Simulation summary

Q: What does r2SCAN give for CuRuRhNiAl4 [Pmm2, no. 25] ((1+1) SL)?
A: The mean bond length at the Cu site for 8-fold coordination is 2.578 Å.